Computed values

Crystal & System & Theory & Remark & Result \\
\hline
low-cristobalite SiO2(101) (single-silanol coverage: 4.9 nm⁻²) & band of the torsion of OH bonded to Si (one mode per cell) at the reacting site before the step Hf-O-H* + GaMe3 → Hf-O-GaMe2* + CH4 (earlier: HfCl4 binds at O-H and loses Cl as HCl, then H2O replaces the grafted group's Cl with OH, releasing HCl (three times)), cell area 1.6 nm² & rev-vdW-DF2 & such values missed their lab check in r2SCAN+rVV10 & harmonic wavenumber 798 cm-1 \\
dimerized Si(100) slab (2×1 reconstruction, one terminal H per dimer atom) & band of the umbrella of CH3 bonded to C (6 modes per cell) at the reacting site after the step Si-H* + Mo(NtBu)2(NMe2)2 → Si-Mo(NtBu)2(NMe2)* + HNMe2, cell area 1.2 nm² & rev-vdW-DF2 & the product may have lower forms & harmonic wavenumber (intensity-weighted mean) 1335 cm-1 \\
β-Si3N4(0001) with 6.0 NH2/nm² and 6.0 NH/nm² & band of the torsion of CH3 bonded to C (mixed with the rock of CH3 bonded to C; skeletal bend at Ru bonded to six C and N; one mode per cell) at the reacting site after the step Ru(dmbd)(CO)3 → Ru(dmbd)(CO)2* + CO (dmbd = 2,3-dimethylbutadiene), cell area 1.5 nm² & PBEsol & such values missed their lab check in r2SCAN+rVV10; the product may have lower forms & harmonic wavenumber 307 cm-1 \\